Calculated properties

crystal & functional & remark & formation energy w.r.t. Mo(s) + CH$_4$(g) + NH$_3$(g) + H$_2$(g) [eV] \\
\hline
Mo((CH3)3CN)2(N(CH3)2) adsorbed on Mo(321) & RPBE//rev-vdW-DF2 & the same calculation in rev-vdW-DF2 missed its lab check & 8.47 \\